DFT results

Ba11(CN2)2N6 in Pnn2 (temperature: 900, bands: hse06, carriers: holes, doping: 19) was studied in phonons at Γ and the response to a field (r2SCAN), where its εs (AMSET input) equals 36.9 and its effective polar optical phonon energy equals 32 meV.
chalcopyrite SnMgAs2 in #122 was studied in phonons at Γ and the response to a field (r2SCAN+rVV10), where its εs (AMSET input) equals 12.0 and its effective polar optical phonon energy equals 31 meV.
ordered Mg0.25Hg0.75S in #121 (temperature: 900, bands: hse06, carriers: electrons, doping: 19) was studied in phonons at Γ and the response to a field (r2SCAN+rVV10), where its εs (AMSET input) equals 16.3 and its effective polar optical phonon energy equals 21 meV.
Bi2AsS2 in #12 (temperature: 600, carriers: electrons, doping: 19) was studied in phonons at Γ and the response to a field (r2SCAN+rVV10), where its εs (AMSET input) equals 41.3 and its effective polar optical phonon energy equals 22 meV.
Zn3TeS2 in #9 was studied in phonons at Γ and the response to a field (r2SCAN), where its εs (AMSET input) equals 9.6 and its effective polar optical phonon energy equals 36 meV.
Within phonons at Γ and the response to a field (r2SCAN+rVV10), AlSiTe in #166 is found to have an εs (AMSET input) of 9.4 and an effective polar optical phonon energy of 38 meV.
Be3ZnTe4 in #215 was studied in phonons at Γ and the response to a field (r2SCAN+rVV10), where its εs (AMSET input) equals 8.8 and its effective polar optical phonon energy equals 42 meV.
Within phonons at Γ and the response to a field (r2SCAN), SnGaAgSe4 in #82 is found to have an εs (AMSET input) of 10.4 and an effective polar optical phonon energy of 21 meV.
Within phonons at Γ and the response to a field (r2SCAN+rVV10), orthorhombic magnesium germanium nitride in #33 is found to have an εs (AMSET input) of 8.6 and an effective polar optical phonon energy of 92 meV.
Ga2Mg2Te2S3 in #164 was studied in phonons at Γ and the response to a field (r2SCAN+rVV10), where its εs (AMSET input) equals 12.2 and its effective polar optical phonon energy equals 34 meV.
Within phonons at Γ and the response to a field (r2SCAN+rVV10), Ga4SrSe7 in #7 (temperature: 900, bands: hse06, carriers: holes, doping: 19) is found to have an εs (AMSET input) of 11.4 and an effective polar optical phonon energy of 17 meV.
M'-yttrium orthotantalate in #13 was studied in phonons at Γ and the response to a field (r2SCAN), where its εs (AMSET input) equals 15.9 and its effective polar optical phonon energy equals 70 meV.
Within phonons at Γ and the response to a field (r2SCAN+rVV10), Si2BP in I-42d is found to have an εs (AMSET input) of 11.8 and an effective polar optical phonon energy of 81 meV.
Within phonons at Γ and the response to a field (r2SCAN+rVV10), 1T-germanium disulphide in #164 is found to have an εs (AMSET input) of 16.0 and an effective polar optical phonon energy of 42 meV.
zinc monoxide (ZnO) in #216 was studied in phonons at Γ and the response to a field (r2SCAN), where its εs (AMSET input) equals 9.3 and its effective polar optical phonon energy equals 69 meV.
monoclinic zinc diarsenide was studied in phonons at Γ and the response to a field (r2SCAN+rVV10), where its εs (AMSET input) equals 12.7 and its effective polar optical phonon energy equals 21 meV.
Within phonons at Γ and the response to a field (r2SCAN), AgInS2 in P-4m2 is found to have an εs (AMSET input) of 9.8 and an effective polar optical phonon energy of 34 meV.
Within phonons at Γ and the response to a field (r2SCAN+rVV10), Zn3BeTe4 in P-43m (temperature: 900, carriers: electrons, doping: 19) is found to have an εs (AMSET input) of 9.8 and an effective polar optical phonon energy of 28 meV.
orthorhombic germanium(II) selenide was studied in phonons at Γ and the response to a field (r2SCAN+D4), where its εs (AMSET input) equals 18.0 and its effective polar optical phonon energy equals 26 meV.
Within phonons at Γ and the response to a field (r2SCAN+rVV10), SnSi2Te6 in #15 (temperature: 600, bands: hse06, carriers: holes, doping: 19) is found to have an εs (AMSET input) of 12.7 and an effective polar optical phonon energy of 13 meV.
NaInS2 in I-42d was studied in phonons at Γ and the response to a field (r2SCAN+rVV10), where its εs (AMSET input) equals 7.6 and its effective polar optical phonon energy equals 35 meV.
Within phonons at Γ and the response to a field (r2SCAN+rVV10), ordered CdSn0.5Ge0.5P2 in #82 is found to have an εs (AMSET input) of 13.2 and an effective polar optical phonon energy of 38 meV.
WNa6P4 in #186 was studied in phonons at Γ and the response to a field (r2SCAN), where its εs (AMSET input) equals 9.5 and its effective polar optical phonon energy equals 31 meV.
ordered Ga0.25Al0.75As in #215 was studied in phonons at Γ and the response to a field (r2SCAN), where its εs (AMSET input) equals 11.0 and its effective polar optical phonon energy equals 44 meV.
Within phonons at Γ and the response to a field (r2SCAN+rVV10), ordered Hg0.25Cd0.75S in #215 is found to have an εs (AMSET input) of 11.4 and an effective polar optical phonon energy of 25 meV.
Within phonons at Γ and the response to a field (r2SCAN+rVV10), CuNa3Te2 in #62 is found to have an εs (AMSET input) of 9.4 and an effective polar optical phonon energy of 21 meV.
Bi2Ca2Se5 in #164 was studied in phonons at Γ and the response to a field (r2SCAN+rVV10), where its εs (AMSET input) equals 28.3 and its effective polar optical phonon energy equals 21 meV.
NaGaS2 in I-42d was studied in phonons at Γ and the response to a field (r2SCAN), where its εs (AMSET input) equals 7.9 and its effective polar optical phonon energy equals 37 meV.
ordered Mg0.2Cd0.8Se in #82 was studied in phonons at Γ and the response to a field (r2SCAN+rVV10), where its εs (AMSET input) equals 9.0 and its effective polar optical phonon energy equals 26 meV.
orthorhombic zinc germanium dinitride was studied in phonons at Γ and the response to a field (r2SCAN+rVV10), where its εs (AMSET input) equals 9.9 and its effective polar optical phonon energy equals 83 meV.
BiGa2Se4 in P4/nnc (temperature: 900, bands: hse06, carriers: electrons, doping: 19) was studied in phonons at Γ and the response to a field (r2SCAN+rVV10), where its εs (AMSET input) equals 16.1 and its effective polar optical phonon energy equals 21 meV.
Within phonons at Γ and the response to a field (r2SCAN+rVV10), lithium zinc thiophosphate (LiZnPS4) in #82 is found to have an εs (AMSET input) of 7.2 and an effective polar optical phonon energy of 34 meV.